Compound  Space group  Case  Method  Remark  Result
H-passivated InN(0001), except at the reaction site  -  reaction NH3(g) + Cl* → NH2* + HCl(g) (exchange with a surface group; the molecule's H atom bonds to the surface group's Cl atom, and the rest of the molecule stays on the surface) at a surface In atom, fractional H surface coverage 0.75, In-H at a neighbouring site, slab supercell with 1.30 nm² surface area per side  ωB97M-V//r2SCAN+rVV10  not checked against measurements  precursor-state adsorption energy before reaction (negative = bound) -1.88 eV; net reaction energy including product desorption, from separated reactants to separated products 0.77 eV
HfO2 on Si(110) with an interfacial SiO2 layer  -  O vacancy (charge +2; 4.8 Å into the amorphous HfO2 from the SiO2/HfO2 interface nearest the channel's upper face; nearest its centre are O at 1.7 Å, Hf at 1.9 Å and O at 2.3 Å) in a stack  PBEsol on HSE06 geometries  atoms' shifts narrowly missed their lab check; one small model of the interface; includes a wider rearrangement of the stack  defect-induced initial-state Hf 4f core-level shift for one atom 2.6 Å from the defect center -0.04 eV; defect-induced initial-state O 1s core-level shift for one atom 2.7 Å from the defect center 0.06 eV; defect-induced initial-state O 1s core-level shift for one atom 2.8 Å from the defect center 0.41 eV; defect-induced initial-state O 1s core-level shift for one atom 3.0 Å from the defect center 0.23 eV; defect-induced initial-state O 1s binding-energy shift for one atom 3.1 Å from the defect center (lower-valued of 2 site types at that distance) 0.07 eV; defect-induced initial-state O 1s binding-energy shift for one atom 3.1 Å from the defect center (higher-valued of 2 site types at that distance) 0.15 eV
monoclinic HfO2  -  substitutional Zr impurity at the Hf site next to interstitial O (Zr_Hf–O_i), charge +1, spin 1/2, about C1 symmetry, nucleus: Hf with 7 O at 2.05 to 2.26 Å, 3.22 Å from the atom with the most spin  r2SCAN on HSE06 geometries  this charge is never the stable one  atomic spin population (Voronoi partitioning) -0.001 electrons
4H-SiC(000-1) with one H per top C atom, after an uptake of 2.0 HCl nm⁻²  -  0.98 nm² surface cell  r2SCAN+rVV10  a rebuilt layer, which a real surface needn't reach; from a provisional projection; on the hexagonally stacked one of this polytype's two terraces  bond-averaged Cl-Si ICOHP for added Cl atoms with Si coordination number 1 -6.89 eV; mean ICOBI per Cl–Si bond, added Cl with 1 Si neighbors 0.81
H-modified Mo(110) (14.3 H nm⁻² added to the bare surface)  -  recoil ejection of H from the surface, T = 0 K, cell area A = 0.84 nm², E_recoil = 3.303 eV, outward and ⊥ surface, outermost H bound to 3 substrate Mo atoms, single trajectory  r2SCAN molecular dynamics  -  peak pull-back force F_max(H) 2.10 eV/Å; upward shift of the hydrogen atom where the force is largest 0.98 Å; off-normal flight angle at the point of H escape 25 °; kinetic energy of H parallel to the surface at the moment of escape 0.04 eV; E_kin of the slab at the instant the ejected H clears the surface 0.02 eV; maximum slab-atom displacement d_max as the H clears the surface 0.04 Å
zinc-blende GaP  F-43m  substitutional N impurity at the P site next to a substitutional Si impurity at the Ga site (N_P–Si_Ga), charge -1, atom: N with 1 Si at 1.72 Å and 2 Ga at 1.95 Å, part of the defect  HSE06 ΔSCF on r2SCAN geometries  such values missed their lab check; one k-point can split like atoms by about 0.3 eV  N 1s XPS chemical shift vs. N on the P site (q = 0) -1.40 eV
solid Fe(C12H13)(C5H5) (C12H13 has SMILES C1=CC(CCc2ccc[cH-]2)=CC1)  -  molecular crystal, space group P21/c, 4 formula units per primitive cell, an ordered model of a disordered crystal  r2SCAN-D4//rev-vdW-DF2  the same calculation in rev-vdW-DF2 missed its lab check on differences between like compounds  static sublimation energy without vibrational contributions 113.4 kJ/mol; latent heat of sublimation at 298 K, estimated by subtracting 2RT from the static energy 108.4 kJ/mol; D4 dispersion correction to the static sublimation energy 73.6 kJ/mol
the gas-phase dissociative ionization e⁻ + Ta(NtBu)Cl → Ta(NtBu) + Cl⁺ + 2 e⁻  -  -  CCSD(T)//ωB97X-D3(BJ)  not checked against measurements  thermochemical threshold at 0 K 17.32 eV
2H-WSe2  P6_3/mmc  substitutional Re impurity at the W site (Re_W), μ_tot(q = 0) = 1 μB, μ_tot(q = -1) = 0 μB  DD-r2SCAN  -  generalised configuration coordinate offset ΔQ between the 0 and -1 charge states 2.74 amu^½ Å; maximum displacement of any atom between the q = 0 and q = -1 geometries 0.13 Å
amorphous In-Zn oxide (In:Zn = 1:3)  -  O atom (neighbours Zn at 1.87 Å (which has 4 O), Zn at 1.88 Å (4 O), Zn at 1.93 Å (4 O); 2.94 Å from the defect) at an O vacancy (charge 0; the missing O was bonded to 2 In and 1 Zn; nearest metals In at 2.0 Å, In at 2.1 Å, Zn at 2.6 Å, Zn at 2.8 Å and Zn at 3.4 Å)  LAK ΔSCF on r2SCAN geometries  not checked against measurements; a learned potential made the glass; it may ionize in a larger cell  O 1s core-level shift (CLS) from the mean O binding energy in the pristine film -0.46 eV
wurtzite AlN  P63mc  Os on Al's site, net spin 3 μB at charge -2 and 2 μB at charge -3  HISS  such values missed their lab check  luminescence band width at 0 K for capture of a hole by the defect with charge -3 0.47 eV
amorphous 2:1:1 indium-gallium-zinc oxide  -  In atom (bonded to 6 O; 2.77 Å from the defect) at interstitial H (charge -1; as H on metal; nearest metals In at 1.8 Å, In at 2.1 Å, In at 2.8 Å, Ga at 3.1 Å and In at 3.2 Å)  DFT (r2SCAN)  not checked against measurements; a learned potential made the glass; usually not the lowest form at this charge; without the cell's charged background, about 0.2 eV higher per unit of positive charge; with the core hole its sign may differ  initial-state indium 1s core-electron binding energy minus its mean value in the film without defects 0.38 eV; ΔEB(In 1s, initial state) with respect to the same site in the defect-free cell 0.13 eV
α-cristobalite SiO2(101) with 4.9 single silanols per nm²  -  band of the twist of CH2 bonded to two C (mixed with the rock of CH3 bonded to C; one mode per cell) at the reacting site before the step O-Ru(EtCp)* + N2H4 → O-Ru(NHNH2)* + EtCpH (earlier: Ru(EtCp)(dmpd) binds at O-H and loses dmpd as Hdmpd; dmpd = 2,4-dimethylpentadienyl), 1.6 nm² cell  r2SCAN+rVV10  such values missed their lab check in r2SCAN+rVV10  vibrational frequency in the harmonic approximation 1281 cm⁻¹; harmonic frequency ω of the deuterated analog (D for H) 978 cm⁻¹
β-Ga2O3  -  substitutional Zr impurity at the Ga site next to an O vacancy defect (Zr_Ga–Vac_O), 6 O around the Ga site (mean 2.00 Å) and 3 Ga around the O site (mean 1.87 Å), M = 1 μ_B for charge +2, 0 μ_B for charge +1, charge +2 in its metastable form  DD-r2SCAN  one charge is never the lowest (negative U); the pair isn't bound at some charges; such barriers missed their lab check, and real ones can be far lower  classical barrier to electron trapping by the defect in charge state +2, from configuration-coordinate curves 0.51 eV; Marcus activation energy for electron capture by the defect in charge state +2 0.51 eV
heavily nitrogen-doped InP (F-43m, 1.2×10²¹ dopant atoms/cm³ on 6.25% of the phosphorus sites)  -  non-SOC calculation, ordered array of charge-neutral dopants, undoped r2SCAN+rVV10 cell parameters  TASK on r2SCAN geometries  not checked against measurements  ΔEV on doping (host-core aligned) -0.060 eV; remaining spectral weight at the top of the valence band 94 %; nitrogen character of the valence band edge 3.0 %; shift of the conduction band minimum on doping, referenced to the host atomic cores -0.712 eV; fraction of spectral weight preserved at the conduction band edge 74 %; N contribution to the conduction band minimum 6.9 %
amorphous In-Ga-Zn oxide (In:Ga:Zn = 4:1:1)  -  O atom (bonded to 3 In at 2.03 to 2.13 Å) (the lower in coupling of 2 such), defect-free, quenched sample 7  HSE06 on r2SCAN geometries  such values missed their lab check; a learned potential made the glass  oxygen-17 quadrupolar coupling C_Q 5.63 MHz
diamond cubic Si  Fd-3m  substitutional Ga dopant next to a substitutional Zn dopant (Ga_Si–Zn_Si), μ_tot(q = 0) = 1 μB, μ_tot(q = -1) = 0 μB  DD-r2SCAN  depends on the cell's size; such barriers missed their lab check, and real ones can be far lower  Marcus barrier for hole capture in charge state -1 0.16 eV
amorphous ternary oxide containing indium and gallium in a mole ratio of 1 to 2  -  Ga atom (bonded to 4 O; to 5 O without the defect; 2.02 Å from the defect) at an O vacancy (charge +2; the missing O was bonded to 1 In and 2 Ga; nearest metals Ga at 2.0 Å, Ga at 2.3 Å, In at 2.5 Å, Ga at 2.9 Å and Ga at 3.1 Å)  LAK on r2SCAN geometries  such values missed their lab check; a learned potential made the glass  C_Q(⁷¹Ga) 15.8 MHz
the aqueous cleavage of the Si-Br bond of SiH(SiH3)2-Br (a cluster model of silicon after a halogen's etch) by F⁻  -  3 further explicit waters, etchant at 1 mol/L, associative path  ωB97M-V/SMD//B3LYP-D4  this method missed its lab check; no saddle was found, so a constrained structure stands in for it  relative electronic energy of TS2 (Si-Br scission, separated reactants as zero) -112.7 kJ/mol
amorphous In-Ga-Zn oxide (In:Ga:Zn = 1:1:2)  -  O atom (bonded to 1 Ga and 2 Zn; 3.97 Å from the defect) at interstitial H (charge +1; as a hydroxyl; nearest metals Zn at 2.4 Å, Zn at 2.6 Å, Ga at 2.6 Å, In at 2.8 Å and Ga at 2.8 Å)  HSE06 on r2SCAN geometries  such values missed their lab check; a learned potential made the glass  oxygen-17 quadrupolar coupling C_Q 4.54 MHz
InGaZnO4  P2/m  Hf on In's site next to interstitial O, with its cations ordered, on the In site with 6 O neighbours at a mean 2.19 Å, net spin 1 μB at charge +2 and 0 μB at charge +1  HISS  such values missed their lab check  E(q = +2, Req of q = +1) − E(q = +2, Req of q = +2) 1.48 eV; Huang–Rhys S of the final charge state +2 after a vertical transition at the geometry of charge state +1 48; effective phonon energy at charge +2, +2/+1 configuration coordinate 28 meV; E(q = +1, Req of q = +2) − E(q = +1, Req of q = +1) 1.69 eV; Huang–Rhys S of the final charge state +1 after a vertical transition at the geometry of charge state +2 49; effective phonon energy at charge +1, +2/+1 configuration coordinate 31 meV
gaseous GaF3(NCMe)  -  name: (acetonitrile)trifluorogallium  ωB97M-V//ωB97X-D3(BJ)  not checked against measurements; unsure, as CCSD(T) disagrees  first adiabatic ionization energy 11.75 eV
Si vacancy with added 3 H near the interface of Si3N4 on Si(001)  -  d_int = 1.2 Å (in Si, from interface #1)  DFT (r2SCAN)  one site in one model; shallow levels aren't counted; a nearby site is lower; a lower state of another sort isn't counted; includes a wider rearrangement of the stack; its depth differs with its charge  energetically favored charge state with EF at the VBM of silicon 1 e; q(EF = EC), Si -1 e
pristine Au(111)  -  ordered monolayer of the alkyne C12H5F17 (R-C≡CH → RCC* + ½ H2, R = 1H,1H,2H,2H-perfluorodecyl), packing density 2.75 molecules/nm², 1 per supercell  BEEF-vdW on rev-vdW-DF2 geometries  this kind of calculation missed its lab check; such changes were mostly too negative; without the herringbone reconstruction  work function shift ΔΦ on coating -0.19 eV
β-Si3N4(0001) with 6.0 NH2 and 6.0 NH per nm²  -  band of the scissor of NH2 bonded to Hf and Si (one mode per cell) at the reacting site after the step N-Hf(NH2)(NEtMe)2* + NH3 → N-Hf(NH2)2(NEtMe)* + HNEtMe (earlier: Hf(NEtMe)4 binds at N-H and loses NEtMe as HNEtMe, then NH3 replaces the grafted group's NEtMe with NH2, releasing HNEtMe), 1.5 nm² cell  DFT (PBEsol)  such values missed their lab check in r2SCAN+rVV10; the product may have lower forms  vibrational frequency in the harmonic approximation 1510 cm⁻¹
an O vacancy near the interface of amorphous La2O3 on amorphous SiO2  -  4.4 Å into the amorphous SiO2 from interface 1, at a site bonded to 2 Si  HISS  one site in one model; includes a wider rearrangement of the stack; not converged with the cell's size; an unsure charge correction; the same calculation in HSE06 missed its lab check  ε(+2/+1) − E_VBM, a-La2O3 2.57 eV; ε(+1/0) − E_VBM, a-La2O3 3.15 eV
bare anatase-phase TiO2 (101) substrate  -  surface Ti atom (bonded to 5 O, and to N of the adsorbate; 0.7 Å below the adsorbate-free surface's top heavy atom) beside intact adsorbed pyridine, adsorbate coverage of 0.86 per nm²  HSE06 ΔSCF on r2SCAN+rVV10 geometries  its calibration, in a metal, may not carry over; less sure for a transition metal in a compound  Ti 2p3/2 binding energy (referenced to the vacuum level of the adsorbate-free surface, calibrated to one measured line) 463.66 eV
amorphous ternary oxide containing indium and gallium in a mole ratio of 2 to 1  -  O atom (bonded to 3 In and 1 Ga; 3.74 Å from the defect) at an O vacancy (charge +2; the missing O was bonded to 1 In and 2 Ga; nearest metals Ga at 2.6 Å, In at 2.7 Å, In at 2.9 Å, Ga at 2.9 Å and Ga at 3.5 Å)  DFT (r2SCAN)  not checked against measurements; a learned potential made the glass; includes a lasting rearrangement of the glass; without the cell's charged background, about 0.2 eV higher per unit of positive charge; with the core hole its sign may differ  initial-state oxygen 1s core-electron binding energy minus its mean value in the film without defects 0.46 eV; ΔEB(O 1s, initial state) with respect to the same site in the defect-free cell 0.07 eV
formation of GeCl3 and GeH3Cl from GeCl4 and GeH3 via gas-phase abstraction  -  -  ωB97X-D3(BJ)  -  entropy of activation at 298 K and 1 bar (doublet pathway, from separated reactants) -118.2 J/(mol K); zero-point energy of the doublet transition state relative to the separated reactants 2.4 kJ/mol
a-SiO2 on a-InGaZnO4  -  O atom (bonded to 1 H at 0.97 Å, 1 Si at 1.67 Å and 1 Zn at 2.05 Å; bonded to the added H; at the interface) at interstitial H (charge +1; 0.6 Å into the amorphous SiO2 from the interface) in a stack  PBEsol ΔSCF on HSE06 geometries  atoms' shifts narrowly missed their lab check; one small model of the interface  defect-induced shift in the O 1s binding energy of the same atom 3.39 eV; contribution of initial-state effects to the oxygen 1s XPS shift compared with the same atom without the defect 2.75 eV; final-state (screening) contribution to the O 1s binding energy shift relative to the same atom in the defect-free structure 0.64 eV
Ta(NH3)Cp adsorbed on N-terminated ε-TaN(10-11)  -  -  rev-vdW-DF2  this method missed its lab check  formation energy w.r.t. Ta(s) + CH4(g) + NH3(g) + H2(g) 2.83 eV
a Si dangling bond (backed by two Si and one O) near the interface of SiO2 on Si(001)  -  1.2 Å into the Si from interface 1, total charge +1, reaction: Si-H + H on an anion → bare Si + H2  r2SCAN + harmonic transition-state theory  one path at one site in one model; only H's modes are counted; no tunnelling; the same calculation in HSE06 missed its lab check  kH/kD for the reverse reaction at 125 °C 2.1; kH/kD for the reverse reaction at 400 °C 2.0